Calculated properties

[LDA] Al2NAs (space group Pmn21), +2% uniaxial strain along [100]: calculated bandgap energy = 0.00 eV
[r2SCAN] SiC (space group Pmm2), +2.4% biaxial strain in the (010) plane, other dimensions held: avg. NN distance r_NN = 1.845 Å, shortest C–neighbor distance in the first coordination shell = 1.611 Å, d_max from C to its first coordination shell = 1.921 Å
[PBE] CuAu-ordered GaAlN2 (space group P-4m2), +1% biaxial strain in the (001) plane: cell volume per atom = 11.3 Å^3/atom
[LDA] Al2B2Sb3P (space group P-6m2): cell volume per atom = 19.8 Å^3/atom
[LDA] NbPtS2Se2 (space group P2/m): total density of states (TDOS) at E_F = 0.710 states/eV per atom
[r2SCAN] Hf3TiN4 (space group Cmmm), -2% biaxial strain in the (100) plane: lattice parameter along the a axis = 6.381 Å, lattice parameter b = 8.737 Å, unit-cell edge length c = 3.096 Å, mass per unit volume = 12.30 g/cm3, avg. NN distance r_NN = 2.180 Å, shortest Hf–neighbor distance in the first coordination shell = 2.184 Å
[SevenNet-l3i5 (machine-learned potential)] trigonal ZrMoCN (space group P3m1, no. 156): single-crystal elastic constant C44 = 94.71 GPa
[r2SCAN+rVV10] Mn2AsPS6, 2D form: magnetization M = 0.40 μB/atom
[PET-OMat-S (machine-learned potential)] hexagonal TaAl (space group P-6m2, no. 187): lowest zone-center optical phonon frequency (negative if imaginary) = 205.8 cm⁻¹
[PBEsol] tetragonal Cd4TeSe2S (space group P-42m, no. 111): θ_D^el = 181.7 K
[PET-OMat-S (machine-learned potential)] monoclinic MgInGaSnN4 (space group Pm, no. 6): Hill shear modulus = 68.84 GPa, E_VRH = 174.8 GPa
[PBE+U] orthorhombic Ba2ZrTiO6 (space group Amm2, no. 38), shear strain of +1.12% between the [010] and [100] directions: conduction-band effective mass = 0.65 m₀
[SevenNet-0 (machine-learned potential)] trigonal CoAl2 (space group P-3m1, no. 164): cell volume per atom = 13.7 Å^3/atom
[PET-OMat-S (machine-learned potential)] MoFeCuMg (space group P4mm): Hill shear modulus = 50.35 GPa, E_VRH = 132.7 GPa, single-crystal elastic constant C11 = 216.3 GPa, single-crystal elastic constant C12 = 49.80 GPa, single-crystal elastic constant C13 = 96.54 GPa, single-crystal elastic constant C33 = 174.2 GPa
[LAK] PdNi3Ge4 (space group Pm): DOS within ~0.2 eV of E_F = 0.290 states/eV per atom
[PBEsol] monoclinic Lu4Ag2LiCuS8 (space group Cm, no. 8), under biaxial strain of -2.25% in the (001) plane (remark: doubtful): conduction-band effective mass = 0.89 m₀
[PET-MAD-S 1.6 (machine-learned potential)] monoclinic ScInYGaN4 (space group P2/m, no. 10), +1.6% axial strain in the [100] direction: ΔE vs. the undeformed cell = 2.634 meV atom⁻¹, tension-positive uniaxial stress = 4.294 GPa
[rigid-ion Morse (force field)] rhombohedral Zn2SnGeO6 (space group R3, no. 146), under biaxial strain of -0.8% in the (10-10) plane: ΔE vs. the undeformed cell = 1.654 meV atom⁻¹, mean biaxial stress (tension positive) = -3.254 GPa
[PBE] orthorhombic LiAgH2 (space group Pmn21, no. 31): reciprocal of the direction-averaged inverse hole effective mass = 0.401 m₀, Hill shear modulus = 22.16 GPa, E_VRH = 56.94 GPa, VRH Poisson's ratio = 0.285, longitudinal sound velocity v_l (polycrystalline) = 4.026 km s⁻¹
[PBE+U] orthorhombic manganese orthostannate (space group Imma, no. 74): E_f = -2.06 eV atom⁻¹
[r2SCAN] Ta2S5 (space group I4/mmm): mass per unit volume = 3.654 g/cm3, avg. NN distance r_NN = 2.322 Å, lattice parameter along the a axis = 6.482 Å, unit-cell edge length c = 11.30 Å, smallest separation between any tantalum atom and another atom = 2.276 Å
[PBE] monoclinic ZrSi2O6 (space group C2, no. 5): cell volume per atom = 16.4 Å^3/atom
[PBE] BaCdOSe (space group Pm), on the lattice of BaHgOSe (remark: doubtful: the result may have an error that comes from the set-up or the analysis): average distance from the Cd site to the atoms in its nearest-neighbour shell = 2.364 Å
[PBE] Eu3CeO4 (space group Amm2), at 15 GPa: magnetization M = 2.85 μB/atom